Simulation summary

Compound, Space group, Case, Method, Remark, Substitution energy E_sub [eV]
zinc blende GaN, -, "bromine-on-nitrogen substitution, 1 of 16 replaced", SevenNet-l3i5 (machine-learned potential), -, 3.20
CdAs4, P21/c, "Pb substituting for As (4-fold site), 1 in 24", r²SCAN, -, 0.66
B4P2AsSb, Pmm2, "gallium-on-boron substitution (next to 2 P and 2 Sb), 1 of 16 replaced", r²SCAN, -, 1.22
Sn4Zn2Sr3, C2/m, "antimony-on-tin substitution (3-fold site), 1 of 12 replaced", HSE, -, -0.23
Y4Se3O2, C2/m, "phosphorus-on-selenium substitution (6-fold site), 1 of 9 replaced", r²SCAN+rVV10+SOC, doubtful: it includes the strain energy of another functional's geometry, -0.16
AgPt9Mg2, P4/mmm, "indium-on-magnesium substitution, 1 of 8 replaced", HSE, -, 0.83
L12 Ru3Nb, Pm-3m, "lead-on-niobium substitution, 1 of 8 replaced", GGA-PBEsol, doubtful, 2.90
WNbSi2C4, P3m1, "boron-on-carbon substitution (next to 1 Si and 3 W), 1 of 16 replaced", r²SCAN, -, 0.61
Bi3Pt2Te, P-3, "phosphorus-on-tellurium substitution, 1 of 6 replaced", AM05, doubtful: it includes the strain energy of another functional's geometry, 0.50
TiBi2O5, Cmc21, "sulfur-on-oxygen substitution (1-fold site), 1 of 20 replaced", GAM, doubtful: it includes the strain energy of another functional's geometry, 2.53
ZrY2CaP4, P2/m, "titanium-on-yttrium substitution (site 2 of 2), 1 of 8 replaced", vdW-DF3-opt2, doubtful: it includes the strain energy of another functional's geometry, 0.89
Ir4La3P4, Immm, "gold-on-iridium substitution (4-fold site), 1 of 12 replaced", PET-OMat-S (machine-learned potential), -, 1.40
Hf2Ge, I4/mcm, "chromium-on-germanium substitution, 1 of 8 replaced", GGA-PBEsol, -, 3.23
Ta2TiB4, Immm, "tungsten-on-tantalum substitution, 1 of 10 replaced", r²SCAN+SOC, doubtful: it includes the strain energy of another functional's geometry, 0.92
K3HfTa2O9, P-3m1, "W substituting for Ta, 1 in 6", optB88-vdW, doubtful: it includes the strain energy of another functional's geometry, 0.66
W7Ta, P4/mmm, "niobium-on-tantalum substitution, 1 of 4 replaced", GGA-PBEsol, -, 0.12